Calculated properties

RPBE ΔSCF on r2SCAN+rVV10 geometries gives a surface Ir atom (bonded to 9 Ir, and to Cl of the adsorbate; 1.2 Å below the adsorbate-free surface's top heavy atom; one of 3 alike) beside reacted SiMeCl3 (split into CH3Cl2Si (on Ir and O) and Cl (on Ir)) on (2×2)-O_fcc/Ir(111) at θ_O = 0.25 (adsorbate coverage of 0.98 per nm²) (remark: its lab check passed, but had no case like this; other products may be lower) an Ir 4f7/2 binding energy (referenced to the Fermi level, calibrated to one measured line) of 60.43 eV and a ΔBE(Ir 4f7/2) vs. the substrate peak of -0.38 eV.